Calculated properties

Task: estimate the r2SCAN+rVV10 result for polar orthorhombic (Pca21) ZrO2 with Sc on 6.25% of the cation sites and Cl on 3.12% of the anion sites (relaxed lattice parameters and positions (zero stress), one Zr30Sc2O62Cl2 SQS, no configurational averaging).
Answer: effective coordination number of Sc 5.9, mean bond length around Sc 2.139 angstrom, effective coordination number of Zr 6.6, mean bond length around Zr 2.151 angstrom, effective coordination number of O 3.4 and mean bond length around O 2.147 angstrom